Computed values

Within r²SCAN+rVV10, Na2HgSiS4 in I-4 is found to have a shear modulus of 8 GPa and a Young modulus of 21 GPa. hexagonal platinum tantalum nitride (PtTaN2) in P63/mmc, no. 194 was studied in r2SCAN, where its shear modulus equals 89 GPa and its Young modulus equals 239 GPa. PbBi2 in P-3m1 was studied in r²SCAN+rVV10, where its shear modulus equals 13 GPa and its Young modulus equals 35 GPa. rhombohedral As7LiNa6S14Sc14 in R-3, no. 148 was studied in r2SCAN, where its shear modulus equals 39 GPa and its Young modulus equals 96 GPa. Within r2SCAN, rhombohedral lanthanum scandium aluminum sulfide (La9ScAl4S21) in R3, no. 146 is found to have a shear modulus of 29.5 GPa and a Young modulus of 75.9 GPa. Within r2SCAN, cubic ScMg4Hf3Ir8 intermetallic in Pm-3m, no. 221 is found to have a shear modulus of 98 GPa and a Young modulus of 252 GPa. Within r2SCAN, orthorhombic AsHgKNaSbSr in Pmc21, no. 26 is found to have a shear modulus of 15 GPa and a Young modulus of 37 GPa. orthorhombic thallium copper selenide (TlCuSe4) in Pna21, no. 33 was studied in r²SCAN+rVV10, where its shear modulus equals 9 GPa and its Young modulus equals 24 GPa. tetragonal Be7N6Si in P-4m2, no. 115 was studied in r2SCAN, where its shear modulus equals 180 GPa and its Young modulus equals 423 GPa. Within r2SCAN, monoclinic BaCs2O8PbV2 in P21, no. 4 is found to have a shear modulus of 14 GPa and a Young modulus of 35 GPa. Within r²SCAN+rVV10, monoclinic Sb2Se3 in P21/m, no. 11 is found to have a shear modulus of 15.8 GPa and a Young modulus of 39.5 GPa. Within r²SCAN+rVV10, tetragonal As2Ge4SnZn in P-4m2, no. 115 is found to have a shear modulus of 42 GPa and a Young modulus of 103 GPa. rhombohedral palladium silver hydride (Pd4Ag3H3) in R-3m, no. 166 was studied in r²SCAN+rVV10, where its shear modulus equals 37 GPa and its Young modulus equals 101 GPa. hexagonal GeMgN4Ti4 in P63/mmc, no. 194 was studied in r2SCAN, where its shear modulus equals 141 GPa and its Young modulus equals 347 GPa. Within r²SCAN+rVV10, rhombohedral scandium indium sulfide (ScInS2) in R-3m, no. 166 is found to have a shear modulus of 31 GPa and a Young modulus of 79 GPa. tetragonal zinc platinum sulfide (ZnPt4S5) in I-4m2, no. 119 was studied in r2SCAN, where its shear modulus equals 33 GPa and its Young modulus equals 90 GPa. Within r2SCAN, orthorhombic gallium aluminum iodide (GaAlI4) in Pna21, no. 33 is found to have a shear modulus of 4 GPa and a Young modulus of 9 GPa. Within r2SCAN, tetragonal Ca4TlPb3 intermetallic in P4/mmm, no. 123 is found to have a shear modulus of 10 GPa and a Young modulus of 27 GPa. ScTi4C4O in P4/nmm was studied in r2SCAN, where its shear modulus equals 170 GPa and its Young modulus equals 409 GPa. cubic SrTiO3 in Pm-3m was studied in r2SCAN, where its shear modulus equals 122 GPa and its Young modulus equals 302 GPa. Measurements on SrTiO3 (Pm-3m) find a shear modulus of 116.8 GPa and a Young's modulus of 267 GPa. orthorhombic GeSi2Sn in I212121, no. 24 was studied in r2SCAN, where its shear modulus equals 51 GPa and its Young modulus equals 125 GPa. Within r2SCAN, cubic NaAg2 intermetallic in Fd-3m, no. 227 is found to have a shear modulus of 22 GPa and a Young modulus of 59 GPa. KInTe2 in I4/mcm was studied in r²SCAN+rVV10, where its shear modulus equals 14 GPa and its Young modulus equals 34 GPa. AlGeTaO6 in P42nm was studied in r2SCAN, where its shear modulus equals 140 GPa and its Young modulus equals 353 GPa. CuTaO3 in R-3c was studied in r²SCAN+U, where its shear modulus equals 86 GPa. rhombohedral lithium magnesium boride (Li2MgB2) in R-3m, no. 166 was studied in r²SCAN+rVV10, where its shear modulus equals 35 GPa and its Young modulus equals 85 GPa. Within r2SCAN, Sc2TiB4N in R3m is found to have a shear modulus of 211 GPa and a Young modulus of 479 GPa. Rb3LiCl4 in R-3c was studied in r²SCAN+rVV10, where its shear modulus equals 10 GPa and its Young modulus equals 25 GPa. Within r²SCAN+rVV10, tetragonal As8Cd3Ge2Si2Zn in P-4, no. 81 is found to have a shear modulus of 35 GPa and a Young modulus of 90 GPa. Within r²SCAN+rVV10, KLi2Ba3Ag2Po2Te6 in Cmm2 is found to have a shear modulus of 19 GPa and a Young modulus of 48 GPa. Na3Li2SrNbNiAs4 in P1 was studied in r²SCAN+rVV10, where its shear modulus equals 26 GPa and its Young modulus equals 66 GPa. Bi2InO6 in P42/mnm was studied in r2SCAN, where its shear modulus equals 59 GPa and its Young modulus equals 156 GPa.